Computed values

We ran r2SCAN molecular dynamics on one impact of a neutral 25 eV Ne atom on reconstructed clean β-Si₃N₄(0001) (incidence ⊥ surface, N 1.78 Å off the incident axis at depth 0.8 Å, Si 0.46 Å off it at depth 1.9 Å, slab T = 0 K, depth from the top host atom (+ below, − above)) (remark: one trajectory, not a mean) and found that its distance from the projectile to its nearest atom (at 0.8 fs) is 2.90 Å, its distance from the projectile to its nearest atom (at 5 fs) is 2.43 Å, its distance from the projectile to its nearest atom (at 9.3 fs) is 2.06 Å, its distance from the projectile to its nearest atom (at 13.6 fs) is 1.56 Å, its distance from the projectile to its nearest atom (at 18.3 fs) is 1.23 Å and its distance from the projectile to its nearest atom (at 20.5 fs) is 1.31 Å.
When one impact of a neutral 35 eV Ar atom on p(2×2)-reconstructed Si(100) (initially bare, buckled dimers) after an uptake of 10.2 Cl atoms nm⁻² (incident at 0° to the surface normal, trajectory 1.55 Å and 1.81 Å from two Cl atoms at 0.7 Å and 1.9 Å below the top respectively, 0 K slab, depth zero at the host's highest atom and increasing inward) is calculated with r2SCAN molecular dynamics (remark: one trajectory, not a mean), the distance from the projectile to its nearest atom (at 33.6 fs) is 1.85 Å, the distance from the projectile to its nearest atom (at 36.3 fs) is 1.84 Å, the distance from the projectile to its nearest atom (at 79.3 fs) is 2.48 Å, the distance from the projectile to its nearest atom (at 270.3 fs) is 2.80 Å, the distance from the projectile to its nearest atom (at 495.3 fs) is 3.00 Å and the distance from the projectile to its nearest atom (at 648.3 fs) is 4.09 Å.
We ran r2SCAN molecular dynamics on one impact of a neutral 25 eV Ar atom on aminated monoclinic HfO2(001), with 3.8 bridging NH2 and 3.8 bridging OH per nm², after adding 3.8 HF per nm² (incident along the normal, on a line that passes 0.12 Å from F 0.3 Å above the top and 1.94 Å from Hf 0.8 Å below the top, slab at 0 K, depths below the host's highest atom, negative above it) (remark: one trajectory, not a mean) and found that its distance from the projectile to its nearest atom (at 70 fs) is 2.30 Å, its distance from the projectile to its nearest atom (at 110.5 fs) is 2.60 Å, its distance from the projectile to its nearest atom (at 160 fs) is 2.46 Å, its distance from the projectile to its nearest atom (at 184 fs) is 2.71 Å, its distance from the projectile to its nearest atom (at 206.5 fs) is 2.89 Å and its distance from the projectile to its nearest atom (at 251.5 fs) is 3.22 Å.
We ran r2SCAN molecular dynamics on one impact of a neutral 25 eV Xe atom on reconstructed F-terminated amorphous SiO₂ (θ = 0°, impact point 0.1 Å from the uppermost Si atom, impact parameter 0.89 Å to an F at +0.8 Å and 0.10 Å to an Si at −0.4 Å relative to the top, T_s = 0 K, depth positive below the highest host atom, negative above) (remark: one trajectory, not a mean; a learned potential made the glass) and found that its distance from the projectile to its nearest atom (at 101.4 fs) is 2.64 Å, its distance from the projectile to its nearest atom (at 184 fs) is 3.05 Å, its distance from the projectile to its nearest atom (at 267.2 fs) is 2.68 Å, its distance from the projectile to its nearest atom (at 392.2 fs) is 3.62 Å and its distance from the projectile to its nearest atom (at 472.9 fs) is 4.01 Å.